Calculated properties

Task: estimate the GGA-PBEsol result for diffusion of the W self-interstitial along the (114)[1-10] symmetric tilt grain boundary in C11b WSi2 (remark: not checked against measurements).
Answer: segregation energy from the same defect in bulk WSi2 (negative if bound) -5.88 eV

Task: estimate the GGA-PBEsol result for diffusion of the Si self-interstitial along the coincidence interface of tetragonal WSi2(110) with N-terminated TiN(111) (4:9 coincidence cell, rotation angle 0.2°, TiN strained by 1.2% and 0.4%) (remark: the same calculation in r2SCAN missed its lab check; an idealized interface).
Answer: segregation energy from the same defect in bulk WSi2 (negative if bound) -6.75 eV